At the r2SCAN with semicore states level, a Ga atom (bonded to 5 O at 1.82 to 2.13 Å) in InGaZnO4 in a low-density amorphous state at 5.53 g/cm³ (defect-free, quenched sample 6) (remark: such values missed their lab check; a learned potential made the glass; the sign means little, as η is near 1) shows a ⁷¹Ga NMR quadrupolar coupling parameter C_Q of -23.1 MHz.